DFT results

We ran RPBE at r2SCAN's lattice on tin substituting for silicon adjacent to fluorine substituting for oxygen in quartz (silica) in No. 154 (charge +1, C1 symmetry, local vibrational mode: the only one, mainly a stretch of Si-F, in a phonon gap) (remark: its lab check passed, but had no case like this; may lie within the host's longitudinal optical band) and found that its harmonic wavenumber is 861 cm-1.